DFT results

1. thermal atomic layer deposition of Mo on Mo(110) using MoBr₄, O₂ and NH₃, pulsed in that order, doses: 10 Pa for 2 s then 100 Pa for 10 s then 100 Pa for 10 s, with 5 s purges: a mean-field microkinetic model on RPBE//rev-vdW-DF2 (worse than guessing on published processes) (remark: this model missed its lab check; saturation is unsure, as dense layers rebuild the surface; no growth of Mo, with solid Mo4O11 favoured; that may be false, as this functional puts deposition too far uphill) net GPC (Mo, 100 °C) 0.00 atoms/nm², net GPC (Mo, 200 °C) 0.00 atoms/nm²
2. thermal ALD, film: MoSi₂, starting surface: tetragonal MoSi₂(112), Si-terminated, pulse sequence: Mo(PF₃)₆, SiH₄, doses: 10 Pa for 2 s then 100 Pa for 10 s, with 5 s purges: a mean-field microkinetic model on rev-vdW-DF2 (worse than guessing on published processes) (remark: this model missed its lab check; saturation is unsure, as dense layers rebuild the surface; no growth of MoSi2; that may be false, as this functional puts deposition too far uphill) net GPC (Mo, 400 °C) 0.00 atoms/nm², net GPC (Si, 400 °C) 0.00 atoms/nm²
3. Mo₃Si film grown by thermal ALD from successive Mo(CO)₆, Si₂Cl₆ and H₂ exposures, in that order, on Si-terminated Mo₃Si(110), doses: 10 Pa for 2 s then 100 Pa for 10 s then 100 Pa for 10 s, with 5 s purges: a mean-field microkinetic model on optB88-vdW//rev-vdW-DF2 (worse than guessing on published processes) (remark: this model missed its lab check; growth from the precursor alone may be false; the model has no sink for the precursor's carbon, so any that stays limits growth; no growth of Mo3Si; that may be false, as this functional puts deposition too far uphill; not yet steady) net GPC (Mo, 100 °C) 0.00 atoms/nm², net GPC (Si, 100 °C) 0.060 atoms/nm²